DFT results

amorphous In-Ga-Zn-O (In:Ga:Zn = 2:3:1), O atom (neighbours Ga at 1.87 Å (which has 4 O), In at 2.20 Å (6 O), Zn at 2.22 Å (5 O), In at 2.24 Å (6 O)), defect-free, quenched sample 7, 1 eV broadening, energy scale calibrated to ZnO's measured peak
functional: LAK with a full core hole on r2SCAN geometries
remark: not checked against measurements; a learned potential made the glass
O K-edge absorption cross section at the 1st of 5 peaks: 1.04 Mb
cross section at the 2nd of 5 maxima in the O K-edge NEXAFS: 0.90 Mb
maximum cross-section of the 3rd of 5 peaks in the O K-edge absorption spectrum: 0.66 Mb
cross section at the 4th of 5 maxima in the O K-edge XANES: 0.77 Mb
cross section at the 5th of 5 maxima in the O K-edge XANES: 0.34 Mb